DFT results

Formula, Symmetry, Theory, Result
ScHfZr3C4Sb, P63mc, r²SCAN, density 7.45 g/cm^3; E_hull (compound itself excluded from the hull) 64 meV per atom; atomisation energy per atom 7.03 eV/atom; density of states at the Fermi level 0.30 per eV per atom
Al4Ag3TlO12, Im-3, r²SCAN, density 7.06 g/cm^3; E_hull (compound itself excluded from the hull) 65 meV per atom; atomisation energy per atom 4.72 eV/atom
TcRu11O47Br, P1, optB86b-vdW, density 3.50 g/cm^3; E_hull (compound itself excluded from the hull) 27 meV per atom
Ac4Al3CrO12, P4/mmm, r²SCAN, density 8.76 g/cm^3
Au3Cu, Pm-3m, r²SCAN, density 16.85 g/cm^3; E_hull (compound itself excluded from the hull) 13 meV per atom; atomisation energy per atom 3.56 eV/atom; density of states at the Fermi level 0.27 per eV per atom
YBiAl2O6, Pmc21, r²SCAN, density 7.08 g/cm^3; E_hull (compound itself excluded from the hull) 50 meV per atom; atomisation energy per atom 6.00 eV/atom
Ir2Pb3S3, R-3, r2SCAN+rVV10, density 10.36 g/cm^3; E_hull (compound itself excluded from the hull) 157 meV per atom; atomisation energy per atom 4.56 eV/atom
Ba2Ge3Si, P-3m1, r2SCAN+rVV10, density 5.35 g/cm^3; E_hull (compound itself excluded from the hull) 21 meV per atom; atomisation energy per atom 4.15 eV/atom; density of states at the Fermi level 0.14 per eV per atom
W2Se3S, Cm, r²SCAN, density 8.30 g/cm^3; E_hull (compound itself excluded from the hull) 1 meV per atom; atomisation energy per atom 5.10 eV/atom
Co3Ca2O8, P-1, r2SCAN+U, density 4.43 g/cm^3; E_hull (compound itself excluded from the hull) 40 meV per atom
La5ON4, I4/m, GGA-PBEsol, density 7.16 g/cm^3; E_hull (compound itself excluded from the hull) 1 meV per atom; density of states at the Fermi level 0.19 per eV per atom
Zr3C2Sb, P63/mmc, r²SCAN, density 7.11 g/cm^3; E_hull (compound itself excluded from the hull) -13 meV per atom; atomisation energy per atom 6.75 eV/atom; density of states at the Fermi level 0.36 per eV per atom
RhHg7Ag16Si8O32, Cmm2, r²SCAN, density 7.28 g/cm^3; E_hull (compound itself excluded from the hull) 104 meV per atom; atomisation energy per atom 4.08 eV/atom; density of states at the Fermi level 0.12 per eV per atom
Be6MgN4, P-3m1, r²SCAN, density 2.68 g/cm^3; E_hull (compound itself excluded from the hull) 256 meV per atom; atomisation energy per atom 4.82 eV/atom
Cu2CaS2, P-3m1, r2SCAN+rVV10, density 4.55 g/cm^3; E_hull (compound itself excluded from the hull) 16 meV per atom; atomisation energy per atom 4.44 eV/atom
CuCo3Lu2B4, P-4m2, r²SCAN, density 9.64 g/cm^3; atomisation energy per atom 5.57 eV/atom; density of states at the Fermi level 0.393 per eV per atom